Calculated properties

## Al2AgCuSe4 (space group No. 82)
r²SCAN results
remark: doubtful: it includes the strain energy of another functional's geometry
ΔE_mix vs. I-42d CuAlSe2 and I-42d AgAlSe2: 10.73 meV per atom